DFT results

Crystal	Symmetry	Case	Theory	Substitution energy [eV]
Ba3Pd2Zn4	C2/m	Ni substituting for Zn (next to 1 Pd and 2 Zn), 1 in 12	SevenNet-0 (machine-learned potential)	0.62